Simulation summary

Ag2CuSn (space group P4/mmm); DFT-PBEsol; compression modulus: 109 GPa
monoclinic ordered Sc₂S₀.₅Se₂.₅ (space group C2/m); PET-MAD-S 1.6 (machine-learned potential); compression modulus: 49 GPa
rhombohedral Ba₈NiPt₃ (space group R-3m); DFT-PBEsol; compression modulus: 15 GPa
hexagonal MoRhNi (space group P6₃/mmc); DFT-PBEsol; compression modulus: 269 GPa
tetragonal RbCrSe₂ (space group I-4m2); SevenNet-0 (machine-learned potential) (remark: doubtful: it relaxed to a cell whose proportions differ from the given one's by over 8%); compression modulus: 21 GPa
orthorhombic Cr₃Ru (space group Immm); DFT-HSE06; compression modulus: 304 GPa
orthorhombic ordered In₀.₅Al₀.₅P (space group Pmm2); PET-OMAD-S (machine-learned potential); compression modulus: 74 GPa
ZnIn2SnO6 (space group R3); PBEsol+D3; compression modulus: 161 GPa